Simulation summary

formula; space group; case; functional; remark; formation energy [eV per atom]
Li2Ba2Mg2O5; P-3m1; -; DFT-PBE; -; -2.1
ZnAuCu; Imma; -; PET-MAD-S 1.6 (machine-learned potential); -; 0.0
PbSnSbBi; R3m; -; DFT-PBE; -; 0.1
Zn3Ge2; P4/mbm; -; MACE-MPA-0 (machine-learned potential); -; 0.2
In2GaP2Sb; P3m1; -; PET-OMAD-S (machine-learned potential); -; -0.1
ZrMoCN; P-3m1; -; PW91; doubtful: it includes the strain energy of another functional's geometry; -0.5
MgMnTi2O6; R3; -; DFT-PBE; -; -2.7
CoIrNi2Ge4; Pm; -; DFT-PBEsol; -; -0.4
GaAlNSb; R3m; -; PET-OMAD-S (machine-learned potential); doubtful: it includes the strain energy of another functional's geometry; -0.1
TaNb3P4; P1; P1 order with 44% unlike pairs; MACE-MPA-0 (machine-learned potential); -; -0.9
TaZrSi2; R-3m; -; DFT-r2SCAN; doubtful: it includes the strain energy of another functional's geometry; -0.4
HfSi4C5; P3m1; -; PET-MAD-S 1.6 (machine-learned potential); -; -0.2